DFT-HSE06 gives the V_{Au}⁰ defect (next to 10 Au and 2 Pt) in orthorhombic Au3 Pt1 (space group Pmmm, No. 47) (32-atom cell, Pt-rich) (remark: doubtful: it includes the strain energy of another functional's geometry) a defect formation energy of 0.99 eV.
DFT-HSE06 predicts that a neutral Hf-on-Zr antisite (site 2 of 3) in HfZrCN (space group P3m1) (36-atom cell, from the pure elements) (remark: doubtful: it includes the strain energy of another functional's geometry) has a defect formation energy of -0.01 eV.
r²SCAN+D3(BJ)-ATM gives the V_{Bi}⁰ defect (5-fold site) in tetragonal Bi3 Ga1 Hf2 (space group P4̄m2, No. 115) (24-atom cell, from the pure elements) a defect formation energy of 2.58 eV.
r²SCAN-L gives a neutral Cd vacancy in Mg2CdZn5O8 (space group P3m1) (64-atom cell, from the pure elements) (remark: doubtful: it includes the strain energy of another functional's geometry) a defect formation energy of 3.81 eV.
DFT (LDA) gives the Gaᵢ⁰ defect in orthorhombic As2 Ga5 In1 P4 (space group C222, No. 21) (24-atom cell, from the pure elements) (remark: doubtful: it includes the strain energy of another functional's geometry) a defect formation energy of 2.89 eV.
DFT-HSE06 gives a neutral Zr-on-W antisite in ZrV4W (space group F-43m) (24-atom cell, from the pure elements) (remark: doubtful: it includes the strain energy of another functional's geometry) a defect formation energy of 0.85 eV.
DFT-r2SCAN gives the V_{Y}⁰ defect (site 1 of 2) in triclinic Au7 Ga4 Y3 (space group P1̄, No. 2) (28-atom cell, from the pure elements) a defect formation energy of 2.93 eV.
DFT-HSE06 predicts that the V_{Fe}⁰ defect in trigonal As1 Fe1 Ni1 (space group P31m, No. 157) (27-atom cell, from the pure elements) (remark: not the ground state; doubtful: it includes the strain energy of another functional's geometry) has a defect formation energy of 0.04 eV.
vdW-DF3-opt1 predicts that the V_{B}⁰ defect (8-fold site) in orthorhombic B2 Mo1 Sc1 (space group Amm2, No. 38) (28-atom cell, from the pure elements) (remark: doubtful: it includes the strain energy of another functional's geometry) has a defect formation energy of 2.66 eV.
DFT-HSE06 gives the Cᵢ⁰ defect in trigonal Ba3 Na1 O9 Ru2 (space group P3̄m1, No. 164) (30-atom cell, from the pure elements) (remark: doubtful: it includes the strain energy of another functional's geometry) a defect formation energy of -0.36 eV.
N12 predicts that a neutral Ti-on-Rh antisite in TiRh4Zn2Ge (space group P4/mmm) (32-atom cell, from the pure elements) (remark: doubtful: it includes the strain energy of another functional's geometry) has a defect formation energy of 1.48 eV.
vdW-DF-C09 predicts that a neutral Al vacancy (site 2 of 2) in In2Al3Sb5 (space group I-4m2) (30-atom cell, from the pure elements) (remark: doubtful: it includes the strain energy of another functional's geometry) has a defect formation energy of 2.32 eV.
DFT-PBEsol predicts that a neutral Pt vacancy (site 1 of 3) in Ba2Pt4Ga3Sn (space group P-4m2) (30-atom cell, from the pure elements) has a defect formation energy of 1.22 eV.
DFT-PBEsol gives the V_{Ir}⁰ defect in tetragonal Al6 Ir1 La1 (space group P4/mmm, No. 123) (32-atom cell, from the pure elements) a defect formation energy of 3.35 eV.
DFT-PBEsol gives the V_{Pt}⁰ defect in rhombohedral Al4 Pt1 Si1 (space group R3̄m, No. 166) (24-atom cell, from the pure elements) a defect formation energy of 4.04 eV.
rVV10 gives a neutral Sn vacancy in LiZrRhSn (space group F-43m) (32-atom cell, from the pure elements) (remark: doubtful: it includes the strain energy of another functional's geometry) a defect formation energy of 4.18 eV.
r²SCAN+D3(BJ) gives the V_{Pd}⁰ defect in orthorhombic Au5 Mg1 Pd2 (space group Pbam, No. 55) (32-atom cell, from the pure elements) a defect formation energy of 1.37 eV.
DFT-PBEsol predicts that the Pdᵢ⁰ defect in tetragonal Bi1 Pd12 Sn3 (space group P4/mmm, No. 123) (32-atom cell, from the pure elements) has a defect formation energy of 4.20 eV.
DFT-PBEsol predicts that a neutral Sr vacancy (12-fold site) in Sr3P2 (space group P-3m1) (30-atom cell, P-rich) has a defect formation energy of 0.94 eV.
PET-OMAD-S (machine-learned potential) gives the V_{Y}⁰ defect (13-fold site) in hexagonal In2 Rh1 Y6 (space group P6̄2m, No. 189) (27-atom cell, from the pure elements) a defect formation energy of 1.84 eV.
SCAN predicts that a neutral O interstitial in Y2In3Al3N8 (space group P-4) (32-atom cell, from the pure elements) (remark: doubtful: it includes the strain energy of another functional's geometry) has a defect formation energy of -0.41 eV.
GAM predicts that the V_{Ti}⁰ defect (10-fold site) in tetragonal Cu2 Pd1 Ti2 (space group P4/nmm, No. 129) (40-atom cell, from the pure elements) (remark: doubtful: it includes the strain energy of another functional's geometry) has a defect formation energy of 2.25 eV.
DFT-PBEsol predicts that a neutral Cu vacancy in CuAsSe (space group Pnma) (24-atom cell, from the pure elements) has a defect formation energy of 0.26 eV.
DFT-PBEsol gives the V_{Ti}⁰ defect in tetragonal C1 N2 Nb1 Ti2 (space group I4/mmm, No. 139) (30-atom cell, from the pure elements) a defect formation energy of 3.80 eV.
r²SCAN+SOC predicts that the V_{Ta}⁰ defect (15-fold site) in hexagonal Rh3 Ta4 (space group P6/mmm, No. 191) (28-atom cell, Rh-rich) (remark: doubtful: it includes the strain energy of another functional's geometry) has a defect formation energy of 3.40 eV.
PET-OMat-S (machine-learned potential) gives the Sᵢ⁰ defect in orthorhombic Ga2 S1 Te2 (space group Imm2, No. 44) (35-atom cell, from the pure elements) a defect formation energy of 0.98 eV.
DFT-PBEsol gives the V_{Cd}⁰ defect (next to 4 S) in orthorhombic ordered Cd₀.₄Zn₀.₆S₀.₆Se₀.₄ (space group Imm2, No. 44) (30-atom cell, from the pure elements) a defect formation energy of 3.79 eV.
DFT-PBEsol predicts that the V_{Sc}⁰ defect (site 1 of 3) in orthorhombic Al1 N6 Sc5 (space group Pmmm, No. 47) (48-atom cell, from the pure elements) has a defect formation energy of 9.57 eV.
rev-vdW-DF2 gives the Mg_{Rh}⁰ defect in rhombohedral Mg2 Rh1 Sr1 (space group R3m, No. 160) (32-atom cell, from the pure elements) (remark: doubtful: it includes the strain energy of another functional's geometry) a defect formation energy of 0.66 eV.
PET-OMAD-S (machine-learned potential) predicts that a neutral Hf vacancy in Sc2HfN3 (space group P-3m1) (24-atom cell, from the pure elements) has a defect formation energy of 5.46 eV.
DFT-PBEsol predicts that the V_{Ru}⁰ defect in tetragonal B1 In2 La1 Ru2 (space group P4/mmm, No. 123) (24-atom cell, from the pure elements) has a defect formation energy of 1.66 eV.
DFT-PBEsol predicts that the Sb_{Au}⁰ defect in cubic Au1 Sb1 (space group Fm3̄m, No. 225) (32-atom cell, Sb-rich) (remark: doubtful) has a defect formation energy of 0.30 eV.